| Compound | Case | Functional | Remark | Minimum Cl–W bond distance to the substrate [angstrom] | max. Cl-W bond length (adsorbate-substrate) [angstrom] | Δz above the uppermost heavy atom of the adsorbate-free surface [angstrom] |
|---|---|---|---|---|---|---|
| pristine W(110) | Cl atom (bonded to 3 W of the surface) of the adsorbed product of the step MoOCl4 → MoOCl3* + Cl*, θ = 0.88 nm⁻² | r²SCAN+rVV10 | not fully relaxed in its magnetic state; the product may have lower forms | 2.49 | 2.61 | 1.9 |